First-principles data

Bi2S5 [C2, no. 5]
functional: r2SCAN+rVV10
density: 5.12 g/cm3
energy above the convex hull of competing phases: 36 meV/atom
cohesive energy of the solid: 3.21 eV/atom

MnCu4Sn [F-43m]
functional: the RPA on formation and cohesion (on r2SCAN's orbitals)
remark: from α-Mn and white Sn
formation energy in the random phase approximation: -0.10 eV/atom